First-principles data

With PBEsol, we obtain for MgHgS2 in R3m (+3% biaxial strain in the (0001) plane) a lowest zone-center optical phonon frequency (negative if imaginary) of 46.82 cm⁻¹.

With MACE-MPA-0 (machine-learned potential), we obtain for PbSi5C4Ge2 in R3, #146 a lowest zone-center optical phonon frequency (negative if imaginary) of 49.67 cm⁻¹.

With PBE+D3(BJ), we obtain for 1T-PtSe2 in P-3m1, #164 ((0001)-plane biaxial strain: +0.8%) a lowest zone-center optical phonon frequency (negative if imaginary) of 157.8 cm⁻¹.

Calculations on orthorhombic ZnSb in Pbca (+2% uniaxial strain along [100], other dimensions held) with MACE-MPA-0+D3(BJ) (machine-learned potential) yield a lowest zone-center optical phonon frequency (negative if imaginary) of 36.09 cm⁻¹.

Calculations on MgAl in R-3m (-1% uniaxial strain along [1-100]) with MEAM (force field) yield a lowest zone-center optical phonon frequency (negative if imaginary) of 159.0 cm⁻¹.

Calculations on SnGe3 in P3m1, #156 (shear strain of +4.5% between the [1-100] and [11-20] directions) with GFN1-xTB (tight binding) yield a lowest zone-center optical phonon frequency (negative if imaginary) of 28.64 cm⁻¹.

With PBE, we obtain for Cd2Hg2S3Se in P3m1, #156 a lowest zone-center optical phonon frequency (negative if imaginary) of 23.12 cm⁻¹.

With MACE-MPA-0 (machine-learned potential), we obtain for MgY2Te4 in P-6m2, #187 a lowest zone-center optical phonon frequency (negative if imaginary) of 34.98 cm⁻¹.

With r²SCAN+D3(BJ), we obtain for GeC in P63/mmc, #194 (under 2 GPa pressure) (remark: doubtful) a lowest zone-center optical phonon frequency (negative if imaginary) of 48.64 cm⁻¹.

Calculations on MoSnSi in P3212, #153 ((0001) biaxial strain, ε∥ = -3%, ε⊥ = 0) with MACE-MPA-0 (machine-learned potential) yield a lowest zone-center optical phonon frequency (negative if imaginary) of 88.31 cm⁻¹.

Calculations on Sr2ZrSnO6 in I4/m with rigid-ion Morse (force field) yield a lowest zone-center optical phonon frequency (negative if imaginary) of -45.21 cm⁻¹.

With LDA, we obtain for PtInAl in F-43m, #216 ((001)-plane biaxial strain: +3.6%) a lowest zone-center optical phonon frequency (negative if imaginary) of 150.0 cm⁻¹.

Calculations on Nb2WMoO8 in Cmm2, #35 with PET-OMat-S (machine-learned potential) (remark: doubtful: it relaxed to a cell whose proportions differ from the given one's by over 8%) yield a lowest zone-center optical phonon frequency (negative if imaginary) of 109.5 cm⁻¹.

Calculations on fluorite-type Al2Cu in Fm-3m, #225 with PBE+D3 yield a lowest zone-center optical phonon frequency (negative if imaginary) of 268.9 cm⁻¹.

Calculations on NiCu2Al in F-43m, #216 with WC yield a lowest zone-center optical phonon frequency (negative if imaginary) of 191.3 cm⁻¹.

Calculations on CrO3 in Ama2, #40 (ε_[001] = -0.75%, uniaxial) with PBE+D3(BJ) yield a lowest zone-center optical phonon frequency (negative if imaginary) of 75.55 cm⁻¹, a one-third of the trace of the high-frequency dielectric tensor of 4.193 and a polarization-averaged long-wavelength refractive index of 2.048. In the lab, CrO3 (Ama2) shows a refractive index of 1.874 (film, at 564 nm).

Calculations on SnPtS4 in P-3m1, #164 with PBE+D3(BJ) yield a lowest zone-center optical phonon frequency (negative if imaginary) of 33.26 cm⁻¹, a one-third of the trace of the high-frequency dielectric tensor of 12.07 and a polarization-averaged long-wavelength refractive index of 3.475.

Calculations on Ag2Mg2CS in P4mm, #99 with PBEsol yield a lowest zone-center optical phonon frequency (negative if imaginary) of -74.97 cm⁻¹.

Calculations on a two-dimensional crystal of TlGaSe2 with PET-OMAD-S (machine-learned potential) yield a lowest zone-center optical phonon frequency (negative if imaginary) of 36.92 cm⁻¹.

With PET-OMat-S (machine-learned potential), we obtain for Ni3Zn3GaPb in Amm2, #38 a lowest zone-center optical phonon frequency (negative if imaginary) of 28.25 cm⁻¹.

Calculations on HgZnSSe in P3m1 (+1.6% biaxial strain in the (0001) plane, other dimensions held) with Stillinger-Weber (force field) yield a lowest zone-center optical phonon frequency (negative if imaginary) of 39.21 cm⁻¹.

With LDA, we obtain for Al3AsSb2 in P3m1, #156 a lowest zone-center optical phonon frequency (negative if imaginary) of 48.30 cm⁻¹.

With SevenNet-l3i5 (machine-learned potential), we obtain for CaB12Si in P4/mmm a lowest zone-center optical phonon frequency (negative if imaginary) of -265.1 cm⁻¹.

Calculations on wurtzite InP in P63mc (+1% biaxial strain in the (0001) plane) with PBE+D3(BJ) yield a lowest zone-center optical phonon frequency (negative if imaginary) of 49.41 cm⁻¹.

Calculations on cubic Laves phase LuAl2 in Fd-3m, #227 with PBEsol yield a lowest zone-center optical phonon frequency (negative if imaginary) of 128.4 cm⁻¹.

Calculations on Ba2PbZrO6 in P4/mmm, #123 with MACE-MPA-0 (machine-learned potential) yield a lowest zone-center optical phonon frequency (negative if imaginary) of -60.67 cm⁻¹.

Calculations on SnSiGe2 in P-4m2, #115 (-3% uniaxial deformation along [100], cell otherwise fixed) with LDA yield a lowest zone-center optical phonon frequency (negative if imaginary) of 56.70 cm⁻¹.

Calculations on CoPd in P-6m2, #187 with PBEsol yield a lowest zone-center optical phonon frequency (negative if imaginary) of 143.3 cm⁻¹.

Calculations on Ba2CaHf3O9 in Cmmm, #65 with MACE-MPA-0 (machine-learned potential) yield a lowest zone-center optical phonon frequency (negative if imaginary) of -130.1 cm⁻¹.

With PBEsol, we obtain for Cd3ZnS4 in P-43m a lowest zone-center optical phonon frequency (negative if imaginary) of 54.37 cm⁻¹.

Calculations on Mn3Co4Ni in Amm2, #38 with SevenNet-l3i5 (machine-learned potential) yield a lowest zone-center optical phonon frequency (negative if imaginary) of 126.9 cm⁻¹.

With PBEsol, we obtain for wurtzite CdS in P63mc a lowest zone-center optical phonon frequency (negative if imaginary) of 41.76 cm⁻¹.